Calculated properties

all-amorphous Al2O3-on-SiO2 stack, O atom (bonded to 1 Si at 1.60 Å and 1 Al at 1.74 Å with an angle of 134°; 2.5 Å from the defect's centre; 1.2 Å into the amorphous SiO2 from the interface) at an O vacancy with added H (charge +1; 1.1 Å into the amorphous Al2O3 from the interface) in a stack
functional: r²SCAN ΔSCF on HSE06 geometries
remark: atoms' shifts narrowly missed their lab check; one small model of the interface
XPS binding-energy shift of O 1s from the same atom's defect-free value: 0.72 eV

polar o-HfO2 co-doped on the cation sublattice with Sr (6.25%) and Nb (12.5%), 0 GPa, one Hf26Nb4Sr2O64 quasirandom supercell, spatially uniform +P to −P switching, tetragonal pathway
functional: LDA
remark: not checked against measurements; the tetragonal structure is distorted
polarization switching barrier: 49.1 meV per formula unit
energy of the switched state referenced to the as-built state, dopants staying on the same sites: -17.7 meV per formula unit
spontaneous polarization Ps (half the switched charge along c): 54.5 μC/cm²